Relaxed structures from a DFT study of RuCp2 adsorbed on Si(100)-(2×1), with one NH2 and one H on each dimer, and every NH2 on the same side of the row

They can include metastable forms and reference structures, such as a clean host or a free molecule. Learned potentials proposed many of the starting structures, and made any amorphous part.

A slab (C10H38N4RuSi56), relaxed in r2SCAN+rVV10 with the first 32 atoms held:
109
Lattice="10.8715 0 0 0 10.8715 0 0 0 32" pbc="T T F"
H 0.806 0.806 5.006
H 6.239 0.804 5
H 1.912 1.912 5.006
H 7.35 1.914 5
H 3.524 3.524 5.006
H 8.957 3.522 5
H 4.63 4.63 5.006
H 10.068 4.632 5
H 0.804 6.239 5
H 6.242 6.242 5.006
H 7.348 7.348 5.006
H 1.914 7.35 5
H 3.522 8.957 5
H 8.959 8.959 5.006
H 4.632 10.068 5
H 10.066 10.066 5.006
Si 0 0 5.928
Si 5.436 0 5.928
Si 2.718 2.718 5.928
Si 8.154 2.718 5.928
Si 0 5.436 5.928
Si 5.436 5.436 5.928
Si 2.718 8.154 5.928
Si 8.154 8.154 5.928
Si 4.077 1.359 7.287
Si 9.513 1.359 7.287
Si 1.359 4.077 7.287
Si 6.795 4.077 7.287
Si 4.077 6.795 7.287
Si 9.513 6.795 7.287
Si 1.359 9.513 7.287
Si 6.795 9.513 7.287
Si 8.131 0.022 8.644
Si 5.453 2.699 8.646
Si 10.849 2.741 8.642
Si 8.177 5.415 8.644
Si 2.693 5.46 8.644
Si 0.024 8.128 8.643
Si 5.413 8.177 8.641
Si 2.74 10.853 8.645
Si 1.362 1.368 9.922
Si 4.068 4.079 9.926
Si 6.791 6.795 9.918
Si 9.514 9.509 9.917
Si 6.792 1.36 10.078
Si 9.519 4.079 10.079
Si 1.357 6.79 10.086
Si 4.075 9.51 10.078
Si 5.433 5.437 11.238
Si 8.158 8.146 11.234
Si 0.011 10.865 11.228
Si 2.707 2.729 11.256
Si 8.16 2.716 11.469
Si 0.012 5.42 11.492
Si 2.727 8.144 11.479
Si 5.436 10.866 11.474
Si 9.586 1.277 12.704
Si 4.006 1.427 12.718
Si 6.729 4.145 12.712
Si 4.159 6.725 12.739
Si 9.444 6.857 12.718
Si 6.876 9.441 12.717
Si 1.291 9.574 12.718
Si 1.434 4.005 12.781
Si 2.214 0.502 13.93
Si 4.946 3.21 13.928
Si 7.641 5.939 13.929
Si 10.35 8.667 13.911
Si 0.48 2.182 13.972
Si 3.264 4.932 13.992
Si 5.955 7.671 13.968
Si 8.642 10.391 13.955
H 2.603 0.144 15.332
H 5.313 2.843 15.333
H 8.005 5.54 15.326
H 10.727 8.284 15.305
N 8.139 0.056 15.524
N 10.812 2.393 15.626
N 5.668 8.194 15.61
N 3.078 5.346 15.675
H 5.168 9.07 15.712
H 10.041 3.037 15.766
H 10.773 5.625 15.893
H 2.445 8.332 15.918
H 2.343 5.974 15.983
H 8.806 0.606 16.051
H 7.66 10.262 16.117
H 5.222 7.505 16.206
H 0.653 2.599 16.314
H 3.179 4.597 16.345
C 10.603 5.815 16.944
H 8.99 7.368 16.913
C 2.246 8.467 16.972
H 0.621 10.007 16.972
C 9.655 6.737 17.484
C 1.282 9.361 17.53
H 1.167 4.424 17.968
C 0.397 5.177 18.039
H 3.691 7.064 17.957
Ru 0.788 7.319 18.123
C 2.913 7.806 18.051
C 9.733 6.669 18.907
C 1.352 9.253 18.952
C 10.73 5.706 19.253
C 2.36 8.292 19.275
H 9.141 7.245 19.602
H 0.748 9.8 19.659
H 0.151 5.424 20.252
H 2.653 7.989 20.268

A slab (C10H38N4RuSi56), relaxed in r2SCAN+rVV10 with the first 32 atoms held:
109
Lattice="10.8715 0 0 0 10.8715 0 0 0 32" pbc="T T F"
H 0.806 0.806 5.006
H 6.239 0.804 5
H 1.912 1.912 5.006
H 7.35 1.914 5
H 3.524 3.524 5.006
H 8.957 3.522 5
H 4.63 4.63 5.006
H 10.068 4.632 5
H 0.804 6.239 5
H 6.242 6.242 5.006
H 7.348 7.348 5.006
H 1.914 7.35 5
H 3.522 8.957 5
H 8.959 8.959 5.006
H 4.632 10.068 5
H 10.066 10.066 5.006
Si 0 0 5.928
Si 5.436 0 5.928
Si 2.718 2.718 5.928
Si 8.154 2.718 5.928
Si 0 5.436 5.928
Si 5.436 5.436 5.928
Si 2.718 8.154 5.928
Si 8.154 8.154 5.928
Si 4.077 1.359 7.287
Si 9.513 1.359 7.287
Si 1.359 4.077 7.287
Si 6.795 4.077 7.287
Si 4.077 6.795 7.287
Si 9.513 6.795 7.287
Si 1.359 9.513 7.287
Si 6.795 9.513 7.287
Si 8.13 0.024 8.643
Si 5.451 2.697 8.644
Si 10.85 2.742 8.647
Si 8.182 5.413 8.641
Si 2.694 5.457 8.646
Si 0.024 8.125 8.64
Si 5.413 8.179 8.645
Si 2.741 10.855 8.644
Si 1.366 1.368 9.927
Si 4.068 4.072 9.929
Si 6.803 6.796 9.913
Si 9.511 9.504 9.91
Si 6.79 1.361 10.078
Si 9.517 4.084 10.086
Si 1.354 6.79 10.084
Si 4.076 9.519 10.081
Si 5.455 5.425 11.221
Si 8.158 8.151 11.241
Si 0.013 10.849 11.215
Si 2.71 2.727 11.273
Si 5.439 0.002 11.484
Si 8.153 2.718 11.47
Si 0.007 5.431 11.501
Si 2.721 8.148 11.47
Si 9.596 1.273 12.673
Si 4.008 1.43 12.743
Si 6.731 4.15 12.729
Si 4.181 6.73 12.685
Si 9.439 6.867 12.737
Si 6.881 9.448 12.727
Si 1.294 9.58 12.722
Si 1.433 4.017 12.786
Si 2.195 0.515 13.934
Si 4.93 3.237 13.947
Si 10.365 8.668 13.943
Si 0.447 2.216 13.96
Si 3.256 4.989 13.969
Si 7.641 5.947 13.95
Si 5.947 7.67 13.959
Si 8.675 10.396 13.954
H 2.564 0.118 15.334
H 5.321 2.867 15.347
H 10.744 8.3 15.347
H 8.009 5.574 15.352
N 10.626 2.599 15.497
N 8.367 0.072 15.591
N 3.027 5.64 15.569
H 2.628 6.571 15.588
N 5.6 8.165 15.596
H 7.726 0.854 15.661
H 5.126 9.052 15.704
H 10.039 1.871 15.892
H 0.313 3.035 16.224
H 5.138 7.469 16.17
H 8.057 10.223 16.234
H 2.755 2.678 16.349
H 2.574 5.079 16.286
H 0.082 5.461 16.275
C 2.672 2.737 17.426
C 0.096 5.414 17.354
H 9.389 3.894 17.788
H 1.088 1.223 17.881
H 1.654 6.922 17.929
H 4.218 4.262 17.966
C 1.798 1.954 18.24
C 10.13 4.585 18.16
C 0.92 6.189 18.227
C 3.46 3.563 18.285
Ru 1.349 4.071 18.558
C 10.433 4.848 19.529
C 2.047 2.294 19.604
C 3.073 3.288 19.632
C 0.589 5.84 19.572
H 9.967 4.381 20.383
H 1.547 1.874 20.463
H 3.483 3.751 20.516
H 1.036 6.254 20.462
